First-principles data

## monoclinic HfO2 in P21/c, #14, aluminum-on-hafnium substitution next to a niobium-on-hafnium substitution, charge +1, spin 1/2, about C1 symmetry, nucleus: O with 3 Hf at 2.03 to 2.16 Å, 2.76 Å from the atom with the most spin
DD-PBE0 on HSE06 geometries results
remark: a lower, rearranged state exists
isotropic ¹⁷O hyperfine coupling a: -8.43 MHz
axial ¹⁷O hyperfine coupling b (A∥ = a + 2b): -7.61 MHz
quadrupole coupling eQVzz/h of ¹⁷O: 1.27 MHz
net spin on the atom (in its Voronoi cell): 0.042 electrons

## α-Al2O3, osmium-on-aluminum substitution, charge +1, spin 1, about C1 symmetry, nucleus: O with 3 Al at 1.90 to 2.07 Å and 1 Os at 1.98 Å, 1.98 Å from the atom with the most spin
r2SCAN on HSE06 geometries results
remark: not fully relaxed; in a test radical the isotropic part was over 25% off the all-electron value
isotropic ¹⁷O hyperfine coupling a: -6.70 MHz
axial ¹⁷O hyperfine coupling b (A∥ = a + 2b): 3.39 MHz

## m-ZrO2, silicon-on-zirconium substitution next to a tantalum-on-zirconium substitution, charge 0, spin 1/2, about C1 symmetry, nucleus: O with 1 Si at 1.66 Å and 2 Zr at 2.14 to 2.20 Å, 1.66 Å from the atom with the most spin
PBEsol on HSE06 geometries results
remark: this charge is never the stable one
isotropic ¹⁷O hyperfine coupling a: -62.2 MHz
axial ¹⁷O hyperfine coupling b (A∥ = a + 2b): -8.04 MHz
quadrupole coupling eQVzz/h of ¹⁷O: -3.15 MHz
net spin on the atom (in its Voronoi cell): 0.053 electrons